DFT-r2SCAN run on Ag3CuSe2 (Ibam, #72) finished: formation energy = -0.10 eV atom⁻¹
DFT-HSE06 run on Ba2In (P-62m, #189) finished: formation energy = -0.33 eV atom⁻¹